Crystal, Space group, Case, Theory, Remark, Result
CdPSSe2, C2/m, "two-dimensional crystal, 1 layer", r2SCAN+D3(BJ), -, calculated band gap 2.08 eV
GeHgSe, Pmn2_1, -, HSE06, doubtful: it includes the strain energy of another functional's geometry, formation energy -0.07 eV/atom